Computed values

In<sub>5</sub>AlP<sub>6</sub> [P3m1, trigonal] by PBEsol → calculated min. direct gap 0.884 eV